Relaxed structures from a DFT study of the reaction O-H* + O-SnI3* → (O)2SnI2* + HI (later ligand exchange; following O-H* + SnI4 → O-SnI3* + HI; the grafted Sn is bonded to one O of the surface) on amorphous SiO2 with 4.1 OH per nm²

They can include metastable forms, forms that only their symmetry keeps from distorting, and reference structures, such as a clean host or a free molecule. Many lattices were held, and may come from another functional. Learned potentials proposed many of the starting structures, and made any amorphous part.

A slab (10 H, 2 I, 60 O, 29 Si and 1 Sn atoms), relaxed in r2SCAN+rVV10 with the first 34 atoms held:
102
Lattice="12.0481 0 0 -0.1842 12.0409 0 0 0 25" pbc="T T F"
H 6.495 8.504 6
H 1.397 2.37 6.221
H 5.891 4.253 6.189
H 11.44 11.547 6.236
O 0.269 11.59 6.618
O 0.771 2.226 6.933
O 8.161 3.645 7.092
H 10.634 4.226 7.212
Si 6.606 3.958 7.436
Si 6.571 8.685 7.449
Si 0.771 0.764 7.654
O 7.192 10.182 7.744
H 2.94 4.14 7.884
Si 9.444 3.98 8.027
O 5.941 2.668 8.148
O 7.549 7.546 8.092
O 5.076 8.57 8.086
O 2.237 0.405 8.21
O 6.488 5.182 8.481
O 9.145 0.083 8.704
O 11.695 0.874 8.784
O 9.067 5.368 8.81
O 3.884 10.753 8.875
O 9.703 2.679 8.951
Si 7.654 6.183 8.968
Si 7.948 10.878 9
Si 3.326 0.06 9.346
Si 10.2 1.178 9.301
Si 4.285 9.267 9.312
O 8.806 9.659 9.647
O 2.968 8.441 9.835
O 6.863 11.426 10.101
O 5.329 9.28 10.562
O 2.308 11.819 10.685
Si 3.014 4.298 9.331
O 2.999 5.894 9.467
O 4.47 1.166 9.66
Si 5.363 2.517 9.667
O 4.386 3.753 9.989
O 1.81 3.592 10.157
O 7.332 6.408 10.543
Si 2.842 7.023 10.581
O 6.536 2.619 10.796
O 10.355 1.095 10.902
Si 9.199 9.472 11.214
O 1.402 6.794 11.298
O 10.687 9.998 11.488
O 11.737 3.283 11.556
O 4.129 7.031 11.583
Si 1.307 3.319 11.676
O 9.005 7.959 11.72
Si 7.113 11.493 11.702
O 9.051 3.188 11.752
Si 10.46 2.367 11.911
Si 4.96 8.402 11.912
O 7.974 0.864 12.044
Si 7.622 2.439 11.989
Si 7.659 7.08 11.971
Si 2.016 0.291 12.142
O 8.178 10.359 12.102
O 1.962 1.924 12.221
O 0.334 11.804 12.372
O 6.408 7.995 12.486
O 1.704 4.58 12.65
O 5.865 11.333 12.718
Si 1.185 6.127 12.77
Si 11.429 10.587 12.798
O 3.976 9.266 12.851
O 7.942 6.062 13.199
O 0.25 9.337 13.342
O 2.778 11.636 13.265
O 10.712 1.838 13.406
O 11.725 6.134 13.392
O 7.144 2.786 13.496
O 1.97 7.192 13.729
O 10.344 11.228 13.847
Si 3.384 10.292 13.956
Si 1.182 8.485 14.367
Si 5.964 11.3 14.368
Si 10.313 0.691 14.473
H 8.048 10.469 14.486
Si 8.228 6.531 14.741
O 9.717 7.214 14.767
O 7.167 10.308 14.849
O 6.242 0.755 14.933
O 8.772 1.007 14.858
Si 7.388 1.885 14.85
Si 11.223 6.63 14.875
O 2.296 9.524 14.886
O 4.593 10.69 14.936
H 7.085 8.473 15.106
O 7.132 7.53 15.344
O 0.15 7.822 15.427
O 8.295 5.227 15.73
O 11.289 0.723 15.758
H 7.408 3.792 15.933
O 11.246 5.397 15.93
O 7.264 2.844 16.126
H 11.227 1.473 16.359
Sn 9.708 5.169 17.129
I 9.971 2.865 18.396
I 9.386 7.226 18.763
